DFT (PBEsol) gives Y substituting for Zr in HfZr2TiO8 (P-42m) (1 in 4) a substitution energy of 1.99 eV.